Simulation summary

According to HSE06 hybrid DFT, O on N's site in GaAl7N8 (space group Cm) (an ordered alloy, on the 4b site with 3 Al + 1 Ga neighbours at a mean 1.90 Å) (remark: a lower state may be missing; the host's gap may be too narrow; this method missed its lab check) has a trap level E_t − E_v (+/-) of 4.54 eV and a trap depth E_c − E_t (+/-) of 0.69 eV.